First-principles data

At the HSE06 + Boltzmann transport with a constant mean free path level, BaMg2 in P63/mmc (r2SCAN structure) (remark: not checked against measurements) shows a transverse orbital magnetoresistance Δρ/ρ at Bλ = 100 T nm (averaged over three axes) of 2.9 %, a transverse orbital magnetoresistance Δρ/ρ at Bλ = 1000 T nm (averaged over three axes) of 79 %, an orbital contribution to the longitudinal magnetoresistance at Bλ = 100 T nm, averaged over x, y and z of 1.2 % and an orbital contribution to the longitudinal magnetoresistance at Bλ = 1000 T nm, averaged over x, y and z of 17 %.

At the PBEsol + Boltzmann transport with a constant mean free path level, Rh5Ca2B4 in #69 (structure optimized with r2SCAN, axes chosen so that c > b > a) (remark: not checked against measurements) shows a transverse orbital magnetoresistance Δρ/ρ at Bλ = 100 T nm (averaged over three axes) of 1.5 %, a transverse orbital magnetoresistance Δρ/ρ at Bλ = 1000 T nm (averaged over three axes) of 37 %, an orbital contribution to the longitudinal magnetoresistance at Bλ = 100 T nm, averaged over x, y and z of 0.78 % and an orbital contribution to the longitudinal magnetoresistance at Bλ = 1000 T nm, averaged over x, y and z of 17 %.